## Mg4Ge2SnSiN8 [C2, No. 5]
MACE-MPA-0 (machine-learned potential) results
transverse elastic wave velocity in the polycrystal: 4.042 km/s
Θ_D (elastic): 579.7 K

## HfGaAl [P4/nmm, No. 129], (001) surface plane, 14.0 Å thick
r²SCAN+D3(BJ)-ATM results
average DOS within approximately ±0.2 eV of the Fermi level: 0.509 states/eV per atom

## Fe2Co2PtNi [P-3m1, No. 164], (11-20) surface plane, 8.1 Å thick
DFT (LDA) results
net spin moment: 1.68 μ_B/atom

## Fe12GaGe3 [Imm2, No. 44]
DFT-PBEsol results
average volume per atom: 11.6 Å³ per atom

## Bi4MoWO12 [C2, No. 5]
PET-OMat-S (machine-learned potential) results
transverse elastic wave velocity in the polycrystal: 2.201 km/s
Θ_D (elastic): 298.2 K

## TiMnSb [P63/mmc, No. 194]
DFT (LDA) results
remark: doubtful
average DOS within approximately ±0.2 eV of the Fermi level: 1.044 states/eV per atom
spin polarization near the Fermi level: -27.72 %
largest single-site spin moment (m_max): 2.857 Bohr magnetons

## alpha-BaCu2Se2
hybrid DFT (HSE06) results
remark: doubtful: it includes the strain energy of another functional's geometry
E_form: -1.10 eV per atom

## Fe5PtPdNi3 [Amm2, No. 38], (010) surface plane, 7.2 Å thick
DFT-PBEsol results
net spin moment: 1.70 μ_B/atom

## Hf2CrRh [P4/mmm, No. 123], (110) surface plane, 9.0 Å thick
HISS results
electron work function: 4.08 eV

## KNbO3 (potassium niobate) [Amm2, No. 38]
TPSSh results
calculated largest spacing between adjacent energy levels near the Fermi level: 2.974 eV
calculated energy gap between occupied and unoccupied states: 2.974 eV

## RuAl3 [P42/mnm, No. 136], In on the Al site (InAl) (9-fold site), site fraction 1/24
BEEF-vdW results
remark: doubtful: it includes the strain energy of another functional's geometry
ΔE_sub: 0.84 eV

## cinnabar (mercury sulfide) [P3221, No. 154]
hybrid DFT (HSE06) results
calculated largest spacing between adjacent energy levels near the Fermi level: 2.223 eV
calculated energy gap between occupied and unoccupied states: 2.223 eV
measured: band gap = 2.1 eV (red form)

## HfRu2Ge [Fm-3m, No. 225], (110) surface plane, 4.4 Å thick
DFT-PBEsol results
average DOS within approximately ±0.2 eV of the Fermi level: 0.740 states/eV per atom

## ZrPd2 [I4/mmm, No. 139], neutral Pd vacancy defect (VPd), Pd-rich limit, 27-atom supercell
MS0 results
remark: doubtful: it includes the strain energy of another functional's geometry
E_form: 1.90 eV

## Ta3WS7Se [Cm, No. 8], Br on the S site (BrS) (site 2 of 7), site fraction 1/21
rVV10 results
ΔE_sub: -0.13 eV

## TaNi [P4/nmm, No. 129]
r²SCAN+rVV10 results
average DOS within approximately ±0.2 eV of the Fermi level: 0.499 states/eV per atom
avg. Fermi velocity v_F: 4.587 10⁵ m/s

## Y2TeSe [P4mm], (110) surface, 5.8 Å film
DFT-PBEsol results
γ_surf: 0.40 J m-2

## Au2Ag3, (100) film, about 10 Å thick
DFT-PBEsol results
remark: doubtful
average DOS within approximately ±0.2 eV of the Fermi level: 0.272 states/eV per atom

## Hf2PdGe2 [P4/mbm, No. 127]
DFT-PBEsol results
elastic constant C33: 227.7 GPa
elastic constant C44: 110.0 GPa
Voigt-Reuss-Hill Poisson ratio ν_VRH: 0.283
longitudinal acoustic velocity (polycrystalline average): 4.730 km/s
transverse elastic wave velocity in the polycrystal: 2.601 km/s
Θ_D (elastic): 335.2 K

## CdCN2 (cadmium cyanamide) [R-3m, No. 166], (11-20) surface plane, 12.3 Å thick
hybrid DFT (HSE06) results
mean nearest-neighbor separation: 1.493 Å
distance between the top and bottom atomic planes of the slab: 10.68 Å
closest atom–atom distance: 1.220 Å

## Heusler MnFe2Si, In on the Si site (InSi), site fraction 1/8
DFT (r2SCAN) results
remark: doubtful: the run may have ended in a false, metastable or unconverged electronic or spin state
average DOS within approximately ±0.4 eV of the Fermi level: 0.929 states/eV per atom
spin polarization near the Fermi level: -29.44 %
total spin magnetic moment of the cell: 49.59 Bohr magnetons
largest single-site spin moment (m_max): 2.685 Bohr magnetons

## Ba2Pt3 [C2/c, No. 15], neutral Pt vacancy defect (VPt) (site 2 of 2), calculated in a cell of 30 atoms
DFT-PBEsol results
average DOS within approximately ±0.4 eV of the Fermi level: 0.392 states/eV per atom

## SnSi7 [P21/m, No. 11], In on the Sn site (InSn), site fraction 1/8
GFN1-xTB (tight binding) results
average DOS within approximately ±0.4 eV of the Fermi level: 0.183 states/eV per atom

## LiCO2 [P21/c], neutral C vacancy, 32-atom cell, from the pure elements
optB86b-vdW results
remark: doubtful: it includes the strain energy of another functional's geometry
E_form: 3.45 eV

## AgCu2PS4 [Pmn21, No. 31]
vdW-DF2 results
calculated largest spacing between adjacent energy levels near the Fermi level: 1.421 eV
calculated energy gap between occupied and unoccupied states: 1.421 eV

## In2Ga4Te3Se3 [Cm, No. 8]
MACE-MPA-0+D3(BJ) (machine-learned potential) results
lowest optical phonon frequency at Γ (imaginary shown as negative): 39.02 1/cm

## Au4Sn2Bi3 [C2/m, No. 12], (010) surface plane, 4.2 Å thick
DFT (r2SCAN) results
average DOS within approximately ±0.2 eV of the Fermi level: 0.515 states/eV per atom

## ScRhNiZn [F-43m, No. 216], neutral Rh-on-Sc antisite defect (RhSc), calculated in a cell of 32 atoms
DFT-PBEsol results
average DOS within approximately ±0.4 eV of the Fermi level: 0.521 states/eV per atom

## CuAl4 [I4/mmm, No. 139], (110) surface plane, 6.0 Å thick
DFT-PBEsol results
electron work function: 4.53 eV

## MgMnAu2 [P4/mmm, No. 123], (110) surface plane, 6.8 Å thick
DFT-PBEsol results
mean nearest-neighbor separation: 2.711 Å
distance between the top and bottom atomic planes of the slab: 4.771 Å
closest atom–atom distance: 2.650 Å

## Ir2Rh [P-3m1]
TM results
average DOS within approximately ±0.2 eV of the Fermi level: 1.019 states/eV per atom
avg. Fermi velocity v_F: 6.119 10⁵ m/s

## Mg2CdHgSe4 [I-4, No. 82]
WC results
average volume per atom: 27.6 Å³ per atom